Calculated properties

* orthorhombic Ti₃GaB₄ [Pmmm]: r²SCAN shear modulus of elasticity 178 GPa, elastic modulus (E) 414 GPa, Poisson's ratio σ 0.16, mass density 5.24 g/cc, bulk modulus (K) 204 GPa, universal anisotropy index A^U 0.38
* tetragonal LaRhPdSb₂ [P4/nmm]: r²SCAN ΔHf -1.0 eV per atom
* orthorhombic Sr₃NiZn₂ [Pnma]: r²SCAN dNN(Ni–Zn) 2.48 Å, dNN(Sr–Zn) 3.12 Å, dNN(Sr–Ni) 3.14 Å
* ScCoAl4 [Cmcm]: r²SCAN CIE L* 80, CIELAB a* (+ red, − green) 0.00, b* value 0.00, C* 0.00